r2SCAN run on monoclinic HfO2, complex formed by Zr substituting for Hf and Ca substituting for Hf, q = -2 finished: Bader charge on a single O atom at 0.7 Å from the defect centre = -1.28 e, Bader charge on a single O atom at 2.4 Å from the defect centre = -1.29 e, partial charge q from Bader analysis of one O atom 2.5 Å away from the defect center, the lower in signed value of 2 types there = -1.36 e, Bader charge on a single O atom at 2.5 Å from the defect centre, the higher of 2 distinct values there = -1.29 e, Bader charge on a single Hf atom at 2.7 Å from the defect centre = 2.63 e, Bader charge on a single O atom at 2.9 Å from the defect centre = -1.36 e
r2SCAN run on α-Al2O3, C substituting for O, charge +4, atom: O with 1 C at 1.32 Å and 2 Al at 1.96 to 1.99 Å, 1.3 Å from the defect (remark: metastable, as the same atoms form a lower defect) finished: ground-state q_Bader(O) = -1.42 e, Δq_Bader(O) relative to the pristine bulk = 0.25 e